First-principles data

crystal	symmetry	system	theory	remark	result	expt.
trigonal NbTi2Si2C5	P3m1	germanium replacing carbon (next to 3 Si and 1 Ti), substituted fraction x = 1/15	PBEsol	-	substitution energy 1.44 eV	-
hexagonal YNiIn	P-62m	-	r2SCAN+rVV10	-	volume 19.8 Å³ per atom	-
trigonal Ba6RhSb2	P31m	neutral rhodium-on-antimony antisite, 27-site supercell, all Δμ = 0 relative to the elemental phases	SevenNet-0 (machine-learned potential)	-	defect formation energy 2.80 eV	-
chalcopyrite CdGeP2	-	silicon replacing phosphorus, Si doping level: 6.25%	r2SCAN	-	net spin moment of the cell 1 μB; largest spin moment on one atom 0.243 μB	-
monoclinic ordered Hf0.75Ti0.25S0.5SeTe0.5	Cm	-	r2SCAN+D3(BJ)	-	density of states within about 0.4 eV of the Fermi level 0.206 states/eV per atom; energy of mixing from Hf2SSe2Te and Ti2SSe2Te in the Pm structure 17.01 meV/atom	-
VPt3	Pm-3m	-	r2SCAN	-	density of states within about 0.4 eV of the Fermi level 0.888 states/eV per atom; spin polarisation near the Fermi level 59.64 %; largest spin moment on one atom 1.691 μB	VPt3 (phase not stated): ordered moment 1 μB (for V, 1.7 K, atomically ordered)
cubic CrN	-	platinum replacing chromium, substituted fraction x = 1/16	PBEsol	not the ground state	substitution energy 4.64 eV	-
rhombohedral HgGeF6	R-3	chlorine replacing fluorine, substituted fraction x = 1/24	PBEsol+D3	-	theoretical widest gap near the Fermi level 2.174 eV; theoretical gap between filled and empty levels 2.174 eV	-
triclinic ordered SnSe0.625S0.375	P1	-	PET-OMAD-S (machine-learned potential)	doubtful: it includes the strain energy of another functional's geometry	energy of mixing from SnS and SnSe in the Cmc21 structure 5.515 meV/atom	-
Ge2BiSb3Te8	Pm	-	HSE06@PBE	-	theoretical band gap 0.45 eV	-
rhombohedral CoPt3Al4	R3	-	LDA	-	density of states within about 0.4 eV of the Fermi level 0.540 states/eV per atom	-
monoclinic ZrTi2Nb6	C2/m	-	PBEsol	-	density of states within about 0.2 eV of the Fermi level 1.634 states/eV per atom	-